First-principles data

crystal & space group & case & functional & remark & m$_{e}$* [m0] \\
\hline
monoclinic scandium indium gallium nitride (Sc$_{2}$In$_{3}$GaN$_{6}$) & Cm & biaxially strained by -1.2% in the (001) plane & DFT-PBEsol & - & 0.22 \\
tetragonal ScSi$_{2}$TaO$_{8}$ & I-4 & - & RPBE & doubtful & 5.28 \\
Ga8Se7S & P3m1 & -3.6% biaxial strain in the (0001) plane, other dimensions held & PBE+D3 & - & 0.50 \\
rhombohedral Cd$_{3}$Mg$_{4}$S$_{4}$Se$_{3}$ & R3m & - & DFT-PBEsol & doubtful: the differences between the cells may be largely numerical noise or rounding & 0.17 \\
monoclinic hafnium platinum sulfide (HfPtS$_{4}$) & P2/m & under uniaxial strain of -4.5% in the [001] direction & LDA (VWN) & doubtful & 0.43 \\
rhombohedral sodium tantalum niobium oxide (Na$_{2}$TaNbO$_{6}$) & R3 & - & DFT-PBE & - & 0.75 \\
manganese(II) iodide (MnI$_{2}$) & - & two-dimensional structure & DFT-PBE & - & 0.96 \\
rhombohedral lithium titanium tungsten oxide (Li$_{2}$TiWO$_{6}$) & R3 & - & RPBE & doubtful & 1.41 \\
monoclinic Zr$_{4}$S$_{5}$Se$_{3}$ & Cm & - & DFT-r2SCAN & - & 0.26 \\
monoclinic SnGe$_{3}$Se$_{4}$ & Pm & under biaxial strain of +3% in the (001) plane, other dimensions fixed & rev-vdW-DF2 & - & 0.27 \\
tetragonal TaSbO$_{5}$ & I4mm & - & DFT-PBE & - & 0.89 \\
BaCaHfZrO6 & F-43m & on the lattice of SrCaHfZrO6 & DFT-r2SCAN & - & 0.51 \\
orthorhombic lanthanum niobate (LaNbO$_{4}$) & Pmn2$_{1}$ & - & DFT-PBEsol & doubtful & 3.85 \\
Sr2CaTi2O7 & I4mm & +1.5% biaxial strain in the (100) plane & DFT-PBE & - & 0.62 \\
antiperovskite Ca3NBi & Pm-3m & - & GLLB-SC & - & 0.23 \\
monoclinic scandium gallium aluminum oxide (ScGa$_{2}$AlO$_{6}$) & Cm & - & DFT (LDA) & - & 0.34 \\
tetragonal sodium lanthanum hafnium oxide (NaLaHf$_{2}$O$_{6}$) & P4/mmm & - & DFT-r2SCAN & doubtful & 1.19 \\
Mo2SSe3 & P3m1 & - & PBE+D3(BJ) & - & 0.64 \\
hexagonal Mn$_{2}$AsCl & P-6m2 & - & DFT-PBE & - & 1.66 \\
monoclinic scandium indium aluminum nitride (Sc$_{2}$InAl$_{2}$N$_{5}$) & C2/m & - & DFT-r2SCAN & - & 0.49 \\
MgCdHf2O6 & R3 & - & DFT-PBEsol & - & 0.43 \\
monoclinic Ge$_{2}$SiN$_{4}$ & Pm & +2.4% [001]/[010] shear strain & DFT-PBE & - & 0.35 \\
GeSi5 & P3m1 & +2% uniaxial strain along [0001] & GFN1-xTB (tight binding) & - & 0.32 \\
monoclinic Mo$_{4}$STe$_{7}$ & Pm & - & rev-vdW-DF2 & - & 0.62 \\
monoclinic Mg$_{3}$CdGe$_{4}$O$_{8}$ & Pm & - & DFT-PBE & - & 0.72 \\
monoclinic Y$_{2}$HfGeO$_{7}$ & Cm & - & DFT-PBE & - & 0.50 \\
MgZn2O3 & P63mc & +1% biaxial strain in the (10-10) plane & DFT-PBE & doubtful: the differences between the cells may be largely numerical noise or rounding & 0.21 \\
tetragonal tin disulfide (SnS$_{2}$) & I-42d & - & revPBE & - & 0.31 \\
monoclinic yttrium scandium indium nitride (YSc$_{2}$In$_{3}$N$_{6}$) & C2/m & biaxially strained by +1% in the (010) plane & DFT-PBE & doubtful & 0.21 \\
rhombohedral lithium tantalum niobium oxide (Li$_{2}$TaNbO$_{6}$) & R-3 & uniaxial [0001] strain of +1.5%, laterally clamped & DFT-PBE & - & 0.62 \\
cubic lead tin titanium oxide (Pb$_{2}$SnTiO$_{6}$) & Fm-3m & - & DFT-r2SCAN & - & 0.31 \\
trigonal indium gallium aluminum nitride (InGa$_{3}$Al$_{2}$N$_{6}$) & P3m1 & - & DFT (LDA) & - & 0.21 \\